Calculations on Ce2Mn2Fe15 intermetallic in R-3m, No. 166 with r²SCAN yield an E_f of 0.1 eV per atom. Calculations on RbMn2AsS in I4mm, No. 107 with r2SCAN+rVV10 yield an E_f of -0.9 eV per atom.